Computed values

Crystal & System & Functional & Remark & Result \\
\hline
gas-phase dissociative electron attachment e⁻ + PdCp(NH2) → Pd(NH2) + Cp⁻ & - & ωB97M-V//ωB97X-D3(BJ) & not checked against measurements & thermodynamic threshold energy at 0 K 0.32 eV \\
a-InGaZnO$_4$ cooled at a rate of 3 × 10¹² K/s & In atom (bonded to 5 O at 2.05 to 2.27 Å), defect-free, quenched sample 8 & r²SCAN & such values missed their lab check, which had only other elements; a learned potential made the glass & ¹¹⁵In C_Q 384 MHz; electric field gradient asymmetry parameter 0.26 \\
monoclinic hafnium oxide & interstitial N atom (N$_\text{i}$), charge -1, at a 3-fold site of O, C1 symmetry & RPBE at r2SCAN's lattice & the structure may be metastable in r2SCAN & N-O bond distance at the defect site 1.522 angstrom \\
lithium- and titanium-codoped wurtzite AlN, with 4.17% and 8.33% of cation sites occupied, respectively & stress-free, one quasi-random Al42Ti4Li2N48 cell & LDA & the same calculation in r2SCAN+rVV10 missed its lab check & basal-plane high-frequency permittivity ε$_∞$,11, 3 ∥ c 4.89; high-frequency dielectric constant parallel to the c axis 5.20 \\
aqueous cleavage of the Si-O bond of Si(OSi(OH)3)2F-OSi(OH)3 (a cluster model of SiO2) by acid hydrolysis with H3O⁺ & 3 further explicit waters, etchant at 1 mol/L, associative path & ωB97M-V/SMD//B3LYP-D4 & this method missed its lab check; probably too high, as the hydronium must stay beside the bond & free energy of activation ΔG$_{act}$ (25 °C, max. rise from reactants or any prior minimum) 93.5 kJ/mol; base-10 logarithm of the per-bond Eyring rate in s⁻¹ at 25 °C and an etchant concentration of 1 mol L⁻¹ -3.6; base-10 logarithm of the second-order rate constant per bond in L/(mol·s) from the Eyring equation at 25 °C and infinite dilution -3.6 \\
amorphous indium gallium zinc oxide with an atomic ratio of In:Ga:Zn = 2:1:1 & O atom (bonded to 2 Ga and 2 Zn; 2.92 Å from the defect) at an O vacancy (charge 0; the missing O was bonded to 2 Ga and 1 Zn; nearest metals Zn at 1.5 Å, Ga at 1.6 Å, Ga at 2.3 Å, Ga at 2.5 Å and Ga at 3.4 Å) & HSE06 on r2SCAN geometries & such values missed their lab check; a learned potential made the glass; the sign means little, as η is near 1 & NQCC C_Q for ¹⁷O 2.34 MHz \\
gas-phase reaction AlH2(CH3) → AlH + CH4 & - & transition-state theory on CCSD(T)//PBE0-D3(BJ) with Lindemann falloff & the same calculation in ωB97M-V missed its lab check on main-group rates & log10 k(T, p) in s⁻¹ for T = 300 °C, p = 100 Pa, bath gas N$_2$ -14.7 \\
adsorbate-free Ru (0001) facet & surface Ru atom (bonded to 9 Ru, and to N of the adsorbate; level with the adsorbate-free surface's top heavy atom; one of 2 alike) beside the adsorbed product of the step SiMe3* → SiMe2* + Me* (earlier: SiMe3(NMe2) dissociates at its bond to NMe2), coverage 0.99 per nm² & r2SCAN+rVV10 & the product may have lower forms & min. Ru-Ru bond distance 2.58 angstrom; longest Ru-Ru bond distance 2.76 angstrom; interatomic distance of the Ru-N bond (substrate to adsorbate) 2.12 angstrom \\
Si-doped tetragonal HfO$_2$ (P42/nmc) with 6.25% of the cation sites substituted & clamped to the polar phase's (001) plane at +3% biaxial strain, in its own lowest orientation, one quasi-random Hf30Si2O64 cell & r2SCAN+rVV10 & the tetragonal cell is distorted, and is tetragonal only on average & ρ 9.688 g cm⁻³; effective infrared-active mode frequency 311 cm^-1 \\
Ru_6 on clean tetragonal W$_2$N(001) (β-Mo$_2$N structure) & lowest form found, unreacted with the surface & r2SCAN+rVV10 & this method missed its lab check; a larger cell may hold a lower, longer shape; rests on an intact structure that is metastable against reacting with the surface; the slab's magnetism may be an artefact; the surface is metastable, as it has a lower form; the flat form isn't level & island binding energy per atom with respect to well-separated adatoms (> 0 if bound) 0.19 eV; energy to remove one atom from the cluster as an isolated adatom -0.40 eV; E$_f$/atom, referenced to the bulk metal 0.86 eV; E$_b$ = (E$_{slab}$ + n E$_{atom}$ − E$_{cluster}$/slab)/n 5.81 eV; energy cost of dividing into two surface-bound clusters with 4 and 2 atoms 0.61 eV; energy cost of dividing into two surface-bound clusters with 3 and 3 atoms 0.63 eV \\
reaction CF$_3$SF$_5$(g) → SF$_5$(g) + CF$_3$(g) & parent molecule: trifluoromethylsulfur pentafluoride & B2GP-PLYP-D3(BJ)//ωB97X-D3(BJ) & not checked against measurements & 0 K bond dissociation energy 2.63 eV \\
Mo/N-terminated β-Mo$_2$N(001) with adsorbed MoOCl & - & optB88-vdW//rev-vdW-DF2 & the same calculation in rev-vdW-DF2 missed its lab check on binding energies & G$_{ads}$ (harmonic), 10 Pa, 200 °C -4.36 eV; G$_{ads}$ (harmonic), 10 Pa, 300 °C -4.06 eV; G$_{ads}$ (harmonic), 10 Pa, 400 °C -3.76 eV \\